Calculated properties

Crystal	Symmetry	Case	Functional	Remark	ε(2+/1+) − E<sub>v</sub> [eV]	E<sub>c</sub> − ε(2+/1+) [eV]
monoclinic HfO2	P21/c	C on O's site next to interstitial H, on the O site with 3 Hf neighbours at a mean 2.08 Å, net spin 1 μB at charge +2 and 0 μB at charge +1	HISS	it has rearranged away from the named sites; one charge is never the lowest (negative U); this method missed its lab check	3.04	3.53